Computed values

Compound; Space group; Method; E_hull [meV atom⁻¹]; E_coh [eV atom⁻¹]; Crystallographic density Dx [g/cc]
CaLa2RhO6; P21/c; r2SCAN; 2; 6.05; 6.29